Calculated properties

NaRhTe<sub>2</sub> in P-3m1 was studied in RPA@r2SCAN, where its energy of formation equals -0.69 eV per atom.
Within HSE06 hybrid DFT, ZrMo3Ge2 in I4mm (remark: doubtful: it includes the strain energy of another functional's geometry) is found to have an energy of formation of -0.23 eV per atom.
Within MACE-MPA-0 (machine-learned potential), In<sub>5</sub>Al<sub>3</sub>P<sub>8</sub> in Cm is found to have an energy of formation of -0.37 eV per atom.
Mn2OsC6As6 in P-31m was studied in r2SCAN meta-GGA, where its energy of formation equals 1.09 eV per atom.
Li<sub>2</sub>HgSiS<sub>2</sub>Se<sub>2</sub> in C2 was studied in PET-OMat-S (machine-learned potential), where its energy of formation equals -0.79 eV per atom.
Zr<sub>2</sub>TiCo<sub>6</sub>Sn<sub>3</sub> in Immm was studied in PET-OMat-S (machine-learned potential), where its energy of formation equals -0.38 eV per atom.
Within DFT (PBEsol), MgRuO<sub>4</sub> in Pnc2 is found to have an energy of formation of -1.48 eV per atom.
Mo2SnC in P-6m2 was studied in PET-OMAD-S (machine-learned potential), where its energy of formation equals 0.05 eV per atom.
Within r2SCAN meta-GGA, CdHg<sub>2</sub>ZnTe<sub>3</sub>S in Pm is found to have an energy of formation of -0.38 eV per atom.
Within r2SCAN+D3(BJ), K3RbSnGeAs4 in P1 (remark: doubtful: it includes the strain energy of another functional's geometry) is found to have an energy of formation of -0.52 eV per atom.
Within r2SCAN meta-GGA, CdMg<sub>2</sub>O<sub>3</sub> in P3m1 is found to have an energy of formation of -2.24 eV per atom.
In<sub>7</sub>P<sub>4</sub>As<sub>2</sub>Sb in R3m was studied in r2SCAN meta-GGA, where its energy of formation equals -0.33 eV per atom.
VPd2Pt in P4/mmm was studied in r2SCAN meta-GGA, where its energy of formation equals -0.37 eV per atom.
Within r2SCAN meta-GGA, NaScRuH<sub>6</sub> in F-43m is found to have an energy of formation of -0.50 eV per atom.
Within r2SCAN meta-GGA, BaSrMg<sub>2</sub>Zn<sub>4</sub>Ge<sub>4</sub> in C2/m is found to have an energy of formation of -0.38 eV per atom.
Within OFR2, Cr<sub>2</sub>PtAu<sub>5</sub> in I4/mmm is found to have an energy of formation of 0.00 eV per atom.
LaTiCu<sub>2</sub>Ga in I-4m2 was studied in HSE06 hybrid DFT, where its energy of formation equals -0.23 eV per atom.
Within DFT-LDA, Cu<sub>2</sub>ZnSiS<sub>3</sub>Te in Cm is found to have an energy of formation of -0.53 eV per atom.
TaWSe3Te in P3m1 was studied in DFT-LDA, where its energy of formation equals -0.54 eV per atom.
Within SG4, Al2GeS in I-42d is found to have an energy of formation of -0.32 eV per atom.
Within AM05, MgY<sub>2</sub>Li in P4mm is found to have an energy of formation of 0.02 eV per atom.
Within SevenNet-l3i5 (machine-learned potential), RhCu<sub>2</sub>Al<sub>4</sub> in R-3m is found to have an energy of formation of -0.46 eV per atom.
YNi<sub>2</sub>Ge in R-3m was studied in TPSS, where its energy of formation equals -0.58 eV per atom.
Ga5N2P2As in R3m was studied in DFT (PBEsol), where its energy of formation equals -0.20 eV per atom.
AuCuSn in I4/mmm was studied in DFT (PBEsol), where its energy of formation equals -0.13 eV per atom.
SnZrSSe<sub>3</sub> in P3m1 was studied in BEEF-vdW, where its energy of formation equals -0.86 eV per atom.
HfTi<sub>2</sub>Si<sub>6</sub> in C222 was studied in r2SCAN meta-GGA, where its energy of formation equals -0.48 eV per atom.
Within r2SCAN meta-GGA, MgGa<sub>2</sub>Si<sub>2</sub> in I4/mmm is found to have an energy of formation of 0.26 eV per atom.
Within DFT-LDA, TaSi<sub>5</sub>C<sub>6</sub> in P3m1 is found to have an energy of formation of -0.11 eV per atom.
Within DFT (PBEsol), WC-type ZrTe is found to have an energy of formation of -1.00 eV per atom.
MoGaOCl<sub>4</sub> in C2 was studied in r2SCAN+rVV10, where its energy of formation equals -1.28 eV per atom.
Within vdW-DF2, SrLaNi4 in F-43m is found to have an energy of formation of -0.28 eV per atom.